{"formula": "C", "sg": "Fd-3m", "case": "oxygen–vacancy pair (O_C–V_C), charge 0, spin 1, about C3v symmetry, nucleus: C with 3 C at 1.49 to 1.50 Å, with the most spin, mean of 3 alike", "xc": "r2SCAN on HSE06 geometries", "net spin on the atom (in its Voronoi cell) [electrons]": 0.522}
{"formula": "gas-phase reaction BH2(NH2) → BH + NH3", "xc": "ωB97M-V//PBE0-D3(BJ)", "remark": "not checked against measurements; the saddle lies below the separated products; the program warned about an electronic state", "activation enthalpy at 298 K (one step) [kJ/mol]": 453.1, "Gibbs energy of activation at 298 K and 1 bar (one step) [kJ/mol]": 450, "Gibbs energy of activation at 500 K and 1 bar (one step) [kJ/mol]": 447, "Gibbs energy of activation at 700 K and 1 bar (one step) [kJ/mol]": 445}
{"formula": "N-for-O substitution in amorphous In-Zn oxide with 5 In to every 1 Zn", "case": "at the oxygen site bound to zinc at 1.87 and 1.91 Å and to indium at 2.03 Å before defect formation", "xc": "HSE06 (relaxed in HSE06)", "remark": "a learned potential made the glass; not checked against measurements, and a related check on crystals missed; one site in one model", "reaction energy of filling the O vacancy (negative if favourable) (from ½N2, charge 0 when empty and -1 when filled, Fermi level at the conduction band minimum) [eV]": 1.71, "reaction energy of filling the O vacancy (negative if favourable) (from ½N2, charge +2 when empty and -1 when filled, Fermi level at the conduction band minimum) [eV]": 2.02}
{"formula": "amorphous InGaZnO4 with a low mass density of 5.53 g cm⁻³", "case": "Ga atom (bonded to 6 O at 1.85 to 2.31 Å), pristine structure from quench run 7", "xc": "r2SCAN", "remark": "such values missed their lab check; a learned potential made the glass; the sign means little, as η is near 1", "quadrupole coupling C_Q of ⁷¹Ga [MHz]": 30.0, "field-gradient asymmetry η": 0.98}